First-principles data

Calculations on AuSb₂S₂ in P2₁/m with r2SCAN+rVV10 yield an exfoliation energy of 23.8 meV/Å², an exfoliation energy of 121 meV/atom, a layer states at Fermi level of 0.15 per eV per atom, a layer work function of 4.21 eV and a layer thickness between outermost nuclei of 2.60 Å.
Calculations on Pb₂Pt₃O₈ in C2/m with r2SCAN+rVV10 yield an exfoliation energy of 35.4 meV/Å², an exfoliation energy of 91 meV/atom and an exfoliation energy without relaxing the layer of 43.1 meV/Å².
Calculations on BiSn₃Se₆ in P2₁/m with r2SCAN+rVV10 yield an exfoliation energy of 21.1 meV/Å², an exfoliation energy of 57 meV/atom, an exfoliation energy without relaxing the layer of 25.7 meV/Å², a layer states at Fermi level of 0.13 per eV per atom and a layer work function of 4.61 eV.
Calculations on LiYBr₄ in P2/m with r2SCAN+rVV10 yield an exfoliation energy of 11.1 meV/Å², an exfoliation energy of 51 meV/atom, an exfoliation energy from a better stacking of 11.4 meV/Å² and a layer ionisation energy of 7.58 eV.
Calculations on Ca₆PN in C2/m with r2SCAN+rVV10 yield an exfoliation energy of 68.2 meV/Å², an exfoliation energy of 357 meV/atom, a layer states at Fermi level of 0.48 per eV per atom, a layer work function of 3.08 eV and a layer net moment of 1.4 μB per formula unit.
With r2SCAN+rVV10, we obtain for MgNi2Bi4 in Cmcm an exfoliation energy of 35.6 meV/Å², an exfoliation energy of 135 meV/atom, a layer states at Fermi level of 0.44 per eV per atom, a layer work function of 4.10 eV and a layer thickness between outermost nuclei of 3.49 Å.
Calculations on Ba₃AgIn in Cmcm with r2SCAN+rVV10 yield an exfoliation energy of 39.3 meV/Å², an exfoliation energy of 139 meV/atom, a layer states at Fermi level of 0.73 per eV per atom, a layer work function of 2.59 eV and a layer thickness between outermost nuclei of 7.96 Å.
Calculations on sodium hexahydroxogermanate in R-3 with r2SCAN+rVV10 yield an exfoliation energy of 27.3 meV/Å², an exfoliation energy of 51 meV/atom, an exfoliation energy from a better stacking of 29.6 meV/Å² and a layer ionisation energy of 6.21 eV.
Calculations on VTeSe in C2/m with r2SCAN+rVV10 yield an exfoliation energy of 22.1 meV/Å², an exfoliation energy of 80 meV/atom, an exfoliation energy from a better stacking of 22.6 meV/Å², a layer states at Fermi level of 0.42 per eV per atom and a layer step in vacuum level of 0.54 eV.
With r2SCAN+rVV10, we obtain for BiAsTeSe₂ in R3m an exfoliation energy of 21.4 meV/Å², an exfoliation energy of 61 meV/atom, a layer step in vacuum level of 0.63 eV and a layer thickness between outermost nuclei of 6.83 Å.
With r2SCAN+rVV10, we obtain for BaPbI4 in C2/m an exfoliation energy of 9.5 meV/Å², an exfoliation energy of 64 meV/atom and an exfoliation energy from a better stacking of 9.9 meV/Å².
Calculations on PaOTeI in R3m with r2SCAN+rVV10 yield an exfoliation energy of 20.7 meV/Å², an exfoliation energy of 69 meV/atom, a layer step in vacuum level of 0.26 eV and a layer thickness between outermost nuclei of 4.54 Å.
Calculations on PuOI in P4/nmm with r2SCAN+rVV10 yield an exfoliation energy of 17.1 meV/Å², an exfoliation energy of 46 meV/atom and a layer ionisation energy of 4.63 eV.
Calculations on TaMo₄Se₁₀ in P1 with r2SCAN+rVV10 yield an exfoliation energy of 25.3 meV/Å², an exfoliation energy of 82 meV/atom, a layer states at Fermi level of 0.41 per eV per atom, a layer work function of 5.62 eV and a layer thickness between outermost nuclei of 3.34 Å.
With r2SCAN+rVV10, we obtain for BaCa2Ir in Cmcm an exfoliation energy of 47.0 meV/Å², an exfoliation energy of 233 meV/atom, a layer states at Fermi level of 0.37 per eV per atom, a layer work function of 2.73 eV and a layer thickness between outermost nuclei of 4.85 Å.
With r2SCAN+rVV10, we obtain for MnGeSe₄ in P2/m an exfoliation energy of 18.6 meV/Å², an exfoliation energy of 69 meV/atom, an exfoliation energy from a better stacking of 20.2 meV/Å², a layer states at Fermi level of 0.18 per eV per atom and a layer work function of 5.75 eV.
Calculations on InAlSe₃ in Cmc2₁ with r2SCAN+rVV10 yield an exfoliation energy of 15.8 meV/Å², an exfoliation energy of 40 meV/atom, a layer ionisation energy of 6.57 eV and a layer electron affinity of 4.67 eV.
With r2SCAN+rVV10, we obtain for zirconium monochloride in P-3m1 an exfoliation energy of 17.5 meV/Å², an exfoliation energy of 42 meV/atom, a layer states at Fermi level of 0.40 per eV per atom, a layer work function of 4.54 eV and a layer net moment of 0.14 μB per formula unit.
With r2SCAN+rVV10, we obtain for GeSbTe₃ in R-3 an exfoliation energy of 17.9 meV/Å², an exfoliation energy of 82 meV/atom and a layer ionisation energy of 5.08 eV.
Calculations on carbon in R-3m with r2SCAN+rVV10 yield an exfoliation energy of 20.1 meV/Å², an exfoliation energy of 52 meV/atom, an exfoliation energy from a better stacking of 22.4 meV/Å², a layer work function of 4.26 eV and a layer thickness between outermost nuclei of 0 Å.
Calculations on TlIn₂PaCl₈ in P2/m with r2SCAN+rVV10 yield an exfoliation energy of 9.4 meV/Å², an exfoliation energy of 60 meV/atom and an exfoliation energy without relaxing the layer of 12.4 meV/Å².
Calculations on PaOBr in C2/m with r2SCAN+rVV10 yield an exfoliation energy of 15.7 meV/Å², an exfoliation energy of 35 meV/atom and a layer ionisation energy of 4.10 eV.
With r2SCAN+rVV10, we obtain for Sr3CaI8 in R-3m an exfoliation energy of 9.3 meV/Å², an exfoliation energy of 59 meV/atom, a layer ionisation energy of 7.16 eV and a layer electron affinity of 2.66 eV.
Calculations on Li2TcI6 in R-3 with r2SCAN+rVV10 yield an exfoliation energy of 13.8 meV/Å², an exfoliation energy of 67 meV/atom and a layer ionisation energy of 6.45 eV.